First-principles data

Q: What does HSE06 give for a C vacancy with 4 N in place of 4 Si beside it near the interface of SiO2 on the polar faces of 4H-SiC (3.8 Å into the 4H-SiC from interface 1, the Si face, (0001), of 4H-SiC against SiO2) (remark: one site in one model; includes a wider rearrangement of the stack; this method missed its lab check)?
A: The trap energy E$_{T}$ − E$_{V}$ for the +3/+2 transition, with E$_{V}$ of 4H-SiC is 0.27 eV, the trap energy E$_{T}$ − E$_{V}$ for the +2/+1 transition, with E$_{V}$ of 4H-SiC is 0.91 eV, the trap energy E$_{T}$ − E$_{V}$ for the +1/0 transition, with E$_{V}$ of 4H-SiC is 1.94 eV and the trap energy E$_{T}$ − E$_{V}$ for the 0/-1 transition, with E$_{V}$ of 4H-SiC is 2.75 eV.

Task: estimate the r²SCAN result for an unsaturated bond on a C atom bonded to three Si atoms, close to the interface of Al$_{2}$O$_{3}$ on 4H-SiC(0001) (1.1 Å into the 4H-SiC from interface 2, the C face, (000-1), of 4H-SiC against Al2O3) (remark: one site in one model; the same calculation in HSE06 failed its lab check).
Answer: trap energy E$_{T}$ − E$_{V}$ for the 0/-1 transition, with E$_{V}$ of 4H-SiC 0.94 eV